Calculated properties

[r2SCAN+rVV10//rev-vdW-DF2] conversion of adsorbed Ti(NH)I to adsorbed Ti(HI)N on the N/Ti-terminated TiN(100) surface (remark: this method puts whole depositions too far uphill): reaction energy relative to isolated adsorbed species, without coadsorbate interactions = 3.04 eV
[ωB97M-V//ωB97X-D3(BJ)] gas-phase fragmentation of the IrCl(OH)⁻ anion to Ir(OH)⁻ and atomic chlorine (remark: not checked against measurements; a ground state's spin is unsure): energy change on dissociation at 0 K = 5.32 eV
[LC-ωPBE-D3(BJ)/SMD//B3LYP-D4] the aqueous reaction H2O + Y(OH)2(OYCl2(H2O))(H2O) → YCl2(OH)(H2O) + Y(OH)3(H2O), undissociated molecules at 1 mol/L in pure water, no explicit solvent (remark: checked against only a few measurements): Gibbs free energy change for the reaction at 25 °C = 43.3 kJ/mol
[ωB97M-V/C-PCM//B3LYP-D4] the aqueous cleavage of the Sn-O bond of Sn(OH)3-OSi(OH)3 (a cluster model of a silicate of Sn) by HF2⁻, 3 further explicit waters, etchant at 1 mol/L, a path on which the metal first binds the new group (remark: this method missed its lab check; the change with temperature is unreliable; the metal has fewer neighbors than in many solids, so may react far more easily than its film; the metal may hold too few waters; ωB97M-V's barriers on metals are below measured ones; forms with a further bridge, which can be much lower, were left out): log10(k_Eyring/s⁻¹) per bond at 80 °C with 1 mol/L etchant = 4.7
[r2SCAN + Boltzmann transport with electron-phonon scattering] AuCu3-type ScIn₃ (No. 221) (remark: this method missed its lab check): phonon-limited electrical resistivity at 295 K = 15.0 μΩ-cm, electron mean free path λ at 295 K, from the ρλ product and the phonon-limited resistivity = 7.39 nm
[r2SCAN] InGaZnO₄ quenched into the amorphous state at 270 K ps⁻¹, Zn atom (bonded to 5 O at 1.93 to 2.27 Å), defect-free, quenched sample 4 (remark: such values missed their lab check; a learned potential made the glass): nuclear quadrupole coupling constant C_Q of ⁶⁷Zn = 23.9 MHz, asymmetry parameter of the nuclear quadrupole interaction = 0.13
[r2SCAN] O at the Σ17 (530)[001] symmetric tilt grain boundary in bcc Mo, one solute atom per 0.87 nm² (remark: this method missed its lab check): solute binding energy at the most stable site relative to an interstitial site in bulk Mo, negative if bound = -2.30 eV
[r2SCAN+rVV10] clean Rh(111), Cl atom (bonded to Ta, and to 2 Rh of the surface; one of 2 alike) of intact adsorbed TaCl5, coverage 1.01 per nm²: chlorine–tantalum bond length = 2.59 angstrom, min. Cl-Rh bond length (to surface) = 2.46 angstrom, Cl-Rh bond length to surface (max) = 2.56 angstrom, z − z(top heavy atom of the adsorbate-free surface) = 2.1 angstrom
[HSE06 ΔSCF on r2SCAN+rVV10 geometries] OH-terminated bixbyite In₂O₃(111) with a bridging OH density of 3.4 nm⁻², S atom (in C2H5S; bonded to C, and to 2 In of the surface) of the adsorbed product of the step OH* + EtSH → SEt* + H2O, coverage 0.56 per nm² (remark: its lab check passed, but had no case like this; the product may have lower forms): binding energy E_b of the sulfur 2p3/2 level with respect to the vacuum level of the surface without adsorbates (calibrated to one measured line) = 166.14 eV
[r2SCAN ΔSCF on HSE06 geometries] (001) silicon with HfO₂ over an interlayer of SiO₂, Si atom (bonded to 1 H at 1.48 Å, 1 O at 1.66 Å and 2 Si at 2.31 to 2.33 Å; 0.6 Å into the Si from the Si/SiO2 interface at the channel's upper face) in a stack (remark: atoms' shifts narrowly missed their lab check; one small model of the interface; the frozen core made Si's shifts 12% too large in test molecules): Si 2p CLS vs. mean BE inside the Si = 1.00 eV
[r2SCAN+rVV10] chlorine-passivated Si₀.₅Ge₀.₅(100)-(2×1) surface with a single Cl on every dimer atom, reaction B2H6 → B2H5* + H*, 1.22 nm² cell (remark: one random arrangement of the alloy): d_TS(B–Si) of the bond formed in the reaction = 2.27 angstrom, d_TS(H–Ge) of the bond formed in the reaction = 2.12 angstrom, B–H separation at the saddle point for the bond that breaks = 1.38 angstrom, lower bound on the imaginary frequency of the transition state = 572 cm-1
[r2SCAN+rVV10] hydroxylated monoclinic ZrO2(-111), with 4.5 bridging OH per nm², reaction O-H* + Hf(NMe2)4 → O-Hf(NMe2)3* + HNMe2 (Hf(NMe2)4 = tetrakis(dimethylamido)hafnium), 1.33 nm² cell: Bader net atomic charge of the reacting H at the saddle point = 0.57 e, Bader net atomic charge of the reacting Hf at the saddle point = 2.54 e, Bader net atomic charge of the reacting N at the saddle point = -1.23 e
[ωB97M-V//ωB97X-D3(BJ)] the gas-phase dissociative ionization e⁻ + AsOBr3 → AsOBr2 + Br⁺ + 2 e⁻ (remark: not checked against measurements): thermodynamic energy threshold E_thr at 0 K = 13.80 eV
[ωB97M-V//ωB97X-D3(BJ)] the gas-phase reaction Mo(cyclo[CH2CHCHCHCHCHCH])(CO)2 + C6H5OH → MoH(cyclo[CH2CHCHCHCHCHCH])(OC6H5)(CO)2, second reactant: a molecular model of a phenolic hydroxyl; surface modeled: an oxidised carbon mask, or a resist (remark: not checked against measurements; a species has a lower, rearranged form): enthalpy change of the reaction at 298 K = -71.6 kJ/mol, Δ_rG(100 °C, 1 bar) = 0.6 kJ/mol, Δ_rG(200 °C, 1 bar) = 21.1 kJ/mol, Δ_rG(300 °C, 1 bar) = 41.6 kJ/mol, Δ_rG(400 °C, 1 bar) = 62.0 kJ/mol
[transition-state theory on r2SCAN+rVV10] non-crystalline HfO₂ with 6.7 surface OH groups per square nanometer, reaction Hf(NEtMe)4 → HfC12H32N4(H)* (in which the surface's O-H bond parts, with what it took from the surface in brackets; Hf(NEtMe)4 = tetrakis(ethylmethylamido)hafnium) at a full inhibitor layer of butylphosphonic acid (bound by BuPO3H2 + OH* → PC4H10O3* + H2O; 3.3 per nm²), 1.19 nm² cell, gas at 10 Pa (remark: not checked against measurements; an unconfirmed saddle; one patch of a glass that a learned potential made; the product can fall back, so it assumes a further step that takes 1 s; with estimated vibrations): log₁₀ of the net reaction rate per surface site (s⁻¹) at 150 °C, side reactions ignored = -19.9, log₁₀ of the net reaction rate per surface site (s⁻¹) at 250 °C, side reactions ignored = -20.0, log₁₀ of the net reaction rate per surface site (s⁻¹) at 350 °C, side reactions ignored = -20.1
[scalar-relativistic ωB97M-V] boron–lutetium neutral-atom pair in isolation, lowest electronic state found, head-on collision, by centre-of-mass energy (remark: not checked against measurements): minimum internuclear distance at a collision energy of 1000 eV = 0.4102 angstrom, minimum internuclear distance at a collision energy of 3000 eV = 0.2674 angstrom
[PBEsol] rutile TiO₂ supercell (8 formula units) with 1 Mg and 1 W substituting for Ti atoms, lowest arrangement found, stress-free, space group P1, the ideal rutile cell's axes a ≤ b (remark: the same calculation in r2SCAN+rVV10 missed its lab check; the cell is polar, so this may be a frozen ferroelectric's response; undoped rutile TiO2 comes out much too soft): polar soft-mode frequency ω_SM along a = 92 cm-1, frequency of the soft mode polarized along b = 92 cm-1, soft-mode frequency ω_s in the c direction = 112 cm-1, a-axis soft-mode contribution normalized to the a-axis ionic dielectric constant = 0.14, soft-mode dielectric strength normalised to the sum over all polar phonons (E ∥ b) = 0.17, soft-mode share of the c-axis lattice permittivity = 0.42
[HSE06 on r2SCAN+rVV10 geometries] t-phase HfO₂ (P42/nmc) with 3.12% Mg (cation-site basis) and 1.56% compensating O vacancies (O-site basis), clamped to the polar phase's (001) plane at 0% biaxial strain, in its own lowest orientation, one quasi-random Hf31MgO63 cell (remark: not checked against measurements; the tetragonal cell is distorted, and is tetragonal only on average): calculated bandgap (counting any defect levels) = 5.79 eV
[r2SCAN+rVV10] polar Pca2₁ phase of ZrO₂ with 3.12 cat.% Mg and compensating vacancies on 1.56% of O sites, clamped to the polar phase's (111) plane at 0% biaxial strain, in its own lowest orientation, one quasi-random Zr31MgO63 cell (remark: not checked against measurements): smallest pseudocubic lattice constant = 5.064 angstrom, median of the three pseudocubic lattice parameters = 5.091 angstrom, longest pseudocubic lattice parameter = 5.264 angstrom
[HSE06+rVV10 on r2SCAN+rVV10 geometries] single In atom on freestanding 1T-HfS₂ monolayer with two S vacancies at nearest sites on opposite faces (remark: the same calculation in r2SCAN+rVV10 missed its lab check): maximum binding energy over all sites, relative to the free atom (positive = bound) = 2.50 eV, relative energy of the permeation transition state (reference: isolated atom) = -1.07 eV, energy at the most stable site relative to an adatom on the pristine sheet = -0.29 eV, transition-state energy for passing through the sheet, relative to an adatom on the pristine sheet = 1.14 eV
[transition-state theory on rev-vdW-DF2//r2SCAN+rVV10] amorphous SiO2 with 4.1 OH per nm², WF6 adsorbed, 1.45 nm² cell, gas at 10 Pa (remark: not checked against measurements; one patch of a glass that a learned potential made; the slab has a lower form): log10 θ_eq of the intact molecule at 250 °C, neglecting reactions = -8.4
[harmonic transition-state theory on optB88-vdW//rev-vdW-DF2] loss of one H atom from adsorbed SiH₂F to the Ir(211) surface, leaving SiHF* and H* (remark: the same calculation in rev-vdW-DF2 missed its lab check on barriers; the saddle is mainly another motion than the bond's breaking): log10 of the reverse rate constant in s⁻¹ at 300 °C, per site at unit coverages = 0.5
[LDA] layered hexagonal (held flat) ZnO with Mg on 16.7% of the cation sites, clamped to the wurtzite phase's (0001) plane at -2% biaxial strain, one quasi-random Zn40Mg8O48 cell (remark: not checked against measurements): energy difference from the wurtzite film, E − E_film(wurtzite) = 346.1 meV per formula unit
[transition-state theory on optB88-vdW//r2SCAN+rVV10] clean Ru(0001), reaction Ru(EtCp)2 → C14H17Ru* + H* (by C-H scission; Ru(EtCp)2 = bis(ethylcyclopentadienyl)ruthenium) at a full inhibitor layer of 1-hexyne (bound by BuCCH → C6H9* + ½ H2; 6.3 per nm²), less one molecule per cell,, 1.57 nm² cell, gas at 10 Pa (remark: not checked against measurements; assumes that the H is carried off; with estimated vibrations): log₁₀ of the net reaction rate per surface site (s⁻¹) at 150 °C, side reactions ignored = -23.0, log₁₀ of the net reaction rate per surface site (s⁻¹) at 250 °C, side reactions ignored = -18.9, log₁₀ of the net reaction rate per surface site (s⁻¹) at 350 °C, side reactions ignored = -16.1